First-principles data

Formula  Symmetry  Method  Remark  E_form [eV per atom]  lab value
Mo2HfSe6  C2/m  rev-vdW-DF2  -  -0.77  -
monoclinic In3 Sb1 Te6  P21/m  vdW-DF-cx  doubtful: it includes the strain energy of another functional's geometry  -0.19  -
Pt2B  P63/mmc  SCAN  doubtful: it includes the strain energy of another functional's geometry  -0.24  -
orthorhombic Al1 Bi1 Se1  Pnma  DFT-PBEsol  -  -0.41  -
tetragonal F4 Ge1 In2  I4/mmm  rev-vdW-DF2  -  -1.89  -
orthorhombic Be1 Cd1 Hg3 Se5  Imm2  PET-MAD-S 1.6 (machine-learned potential)  -  -0.45  -
HfV2N  Cmmm  RPA@r2SCAN  -  -0.77  -
rhombohedral Cd1 Pb3 S3 Se1  R3m  rMS-RPBEl  doubtful: it includes the strain energy of another functional's geometry  -0.41  -
orthorhombic Al5 Ir3 Rh1  Imm2  DFT-PBEsol  -  -0.73  -
KAgZn2F6  P4/mmm  SG4  doubtful: it includes the strain energy of another functional's geometry  -2.03  -
monoclinic Ba2 La1 Nb1 O6  C2/m  SevenNet-l3i5+D3(BJ) (machine-learned potential)  -  -3.06  -
monoclinic O8 Sr3 V2  C2  AM05  doubtful: it includes the strain energy of another functional's geometry  -2.96  -
monoclinic Mo5 V1  C2/m  MACE-MPA-0 (machine-learned potential)  -  -0.07  -
cubic Ag1 F6 In1 V1  F-43m  DFT-PBEsol  -  -2.19  -
rock-salt HgS  Fm-3m  SevenNet-l3i5 (machine-learned potential)  -  0.03  HgS (α (cinnabar), P3121): formation enthalpy -58.2 kJ/mol, or -0.302 eV/atom (298 K)
PbGeAs2  I-42d  DFT-PBEsol  -  0.12  -
rhombohedral Ca2 Co3 Zn1  R-3m  MS0  doubtful: it includes the strain energy of another functional's geometry  -0.03  -
orthorhombic Ag1 Au1 Ba2 In1  Imm2  DFT-r2SCAN  -  -0.56  -
rhombohedral Pb7 S1 Te6  R-3m  DFT-PBEsol  -  -0.39  -
Pd4Au2Ag3  C2/m  DFT-PBEsol  -  -0.08  -
rhombohedral Bi1 Sb1 Te3  R3m  r2SCAN+D3(BJ)  -  -0.20  -
tetragonal Au4 Mg1 Sb2  P42/mnm  DFT-HSE06  doubtful: it includes the strain energy of another functional's geometry  -0.08  -
YZn2Al  P63/mmc  r2SCAN+SOC  -  -0.42  -
tetragonal Ru4 V5 W1  P4/mmm  MACE-MPA-0 (machine-learned potential)  -  -0.23  -
monoclinic Au2 Cu2 In3  C2/m  DFT-HSE06  -  -0.07  -
orthorhombic Cr1 Hf5  Cmmm  DFT (LDA)  doubtful: it includes the strain energy of another functional's geometry  0.12  -
monoclinic Cu2 Hg1 In2 S5  Cm  DFT-r2SCAN  -  -0.55  -
InGaSe2  Imma  DFT-HSE06  doubtful: it includes the strain energy of another functional's geometry  -0.42  -
tetragonal Be1 Mg4 Te5  I-4  DFT-r2SCAN  -  -0.92  -
orthorhombic Hg4 Mg1 S4 Se1  Imm2  DFT-PBEsol  -  -0.42  -
orthorhombic Hf1 Pd4 Sc1 Si2  Amm2  r2SCAN+rVV10  -  -0.90  -
HfScIr2  P42/mmc  DFT-HSE06  doubtful: it includes the strain energy of another functional's geometry  -1.11  -